Simulation summary

Crystal & Case & Theory & Remark & Result \\
\hline
amorphous SiO$_{2}$ surface with an OH density of 4.1 nm⁻² & etch step (*O)SiF3 + HCl(g) → *OH + SiClF3(g) (HCl breaking the last Si-O back bond; once the site has reacted with 2 HF), at a site where one Si atom starts bonded to F at 1.56, F at 1.57, F at 1.57, O at 1.60 Å, 1.45 nm² cell & r2SCAN+rVV10 & one patch of a glass that a learned potential made; one site of one small amorphous model; the surface is metastable, as it has a lower form & Bader charge of the reacting Si atom at the transition state 3.35 e; Bader charge of the reacting O atom at the transition state -1.57 e; Bader charge of the reacting Cl atom at the transition state -0.67 e; Bader charge of the reacting H atom at the transition state 0.62 e \\
amorphous Si3N4 with 4.3 NH2 and 4.3 NH per nm² & reaction [C3H4F3S]* + MoCl5 → Cl* + [C3H4F3S]MoCl4 at a full inhibitor layer of CF3C2H4SH (bound by CF3C2H4SH + NH2* → C3H4SF3* + NH3; 3.4 per nm²), less one molecule per cell,, 1.16 nm² cell & r2SCAN+rVV10 & one patch of a glass that a learned potential made; the reference layer relaxed to a lower form; the slab has a lower form & Bader charge of the reacting Si atom at the transition state 2.94 e; Bader charge of the reacting S atom at the transition state -0.41 e; Bader charge of the reacting Mo atom at the transition state 2.03 e; Bader charge of the reacting Cl atom at the transition state -0.57 e \\